When Ca1 Lu2 O4 [Pnma] is calculated with r2SCAN0, the calculated band gap is 6.48 eV.